Within r2SCAN, hexagonal SrRh3Pb5 (P6/mmm, #191) is found to have a calculated band gap of 0.00 eV.
Within HSE06, TlReO4 (Pnma) is found to have a calculated band gap of 4.69 eV.
Within r2SCAN, ZrNiAs (Pnma) is found to have a calculated band gap of 0.00 eV.
Within r2SCAN, hexagonal YAgSn (P6_3mc, #186) is found to have a calculated band gap of 0.00 eV.
Within PBE, trigonal CaSiBr (P-3m1, #164) is found to have a calculated band gap of 0.00 eV.
HgMoO4 (C2/c) was studied in r2SCAN, where its calculated band gap equals 2.57 eV.
Within DD-r2SCANH with spin-orbit coupling, ZrNF (P21/c) is found to have a calculated band gap of 3.82 eV.
Within r2SCAN, hexagonal SrPd5 (P6/mmm, #191) is found to have a calculated band gap of 0.00 eV.